m-ZrO2, Hf_Zr-Cl_O pair, charge 0, spin 1/2, on the O site with 3 Zr at a mean 2.09 Å, about C1 symmetry / PBEsol on HSE06 geometries / total spin population on the Cl atoms 0.01 electrons / total spin population on the Hf atoms 0.00 electrons / total spin population on the O atoms 0.30 electrons / total spin population on the Zr atoms 0.69 electrons
C-type Y2O3, Cl_O, charge -1, spin 1, about C1 symmetry / r2SCAN on HSE06 geometries / total spin population on the Cl atoms 0.01 electrons / total spin population on the O atoms 0.69 electrons / total spin population on the Y atoms 1.30 electrons